Task: estimate the HSEsol result for rhombohedral InNaSe2 in R-3m, rhombohedral.
Answer: calculated minimum vertical band gap 2.088 eV

Task: estimate the HSE06 hybrid DFT result for Mg4SeTe3 in I-42m (+0.8% biaxial strain in the (001) plane).
Answer: calculated minimum vertical band gap 3.037 eV

Task: estimate the HSE06 hybrid DFT result for rhombohedral Al3In4P6As in R3m, rhombohedral.
Answer: calculated minimum vertical band gap 1.904 eV and orientationally averaged effective hole mass (harmonic average) 0.293 m0

Task: estimate the LC-ωPBE result for orthorhombic BiTaGa2O8 in Cmmm, orthorhombic (in the Ga2TaSbO8 lattice).
Answer: calculated minimum vertical band gap 7.620 eV

Q: What does HSE06 hybrid DFT give for BeZn4S5 in I-4m2 (-1.2% biaxial strain in the (001) plane)?
A: The calculated minimum vertical band gap is 3.683 eV, the strain energy E_s is 1.807 meV/atom and the average of the two in-plane principal stresses (tension taken as positive) is -1.304 GPa.

Q: What does HSE06 hybrid DFT give for Cs2AgRhCl6 in P-3m1 (+2% biaxial strain in the (10-10) plane)?
A: The calculated minimum vertical band gap is 2.705 eV.

Task: estimate the BEEF-vdW result for rhombohedral ordered Mg0.2Cd0.2Zn0.6Te in R3m, rhombohedral.
Answer: calculated minimum vertical band gap 0.892 eV

Q: What does DD-RSH-CAM give for AlBN2 in Pmn21 (at 8 GPa)?
A: The calculated minimum vertical band gap is 6.937 eV.

Task: estimate the GW (G₀W₀@HSE06) result for monoclinic NbLa2KO6 in C2/m, monoclinic ((010) biaxial strain, ε = +3%).
Answer: calculated minimum vertical band gap 5.747 eV

Task: estimate the vdW-DF3-opt2 result for tetragonal ordered NaMgP0.5As0.5 in P4mm, tetragonal.
Answer: calculated minimum vertical band gap 1.290 eV

Q: What does HSE06 hybrid DFT give for orthorhombic ZnHgCdTe3 in Imm2, orthorhombic?
A: The calculated minimum vertical band gap is 1.072 eV.

Q: What does PBEsol+D3 give for rhombohedral LaKS2 in R-3m, rhombohedral?
A: The calculated minimum vertical band gap is 2.646 eV.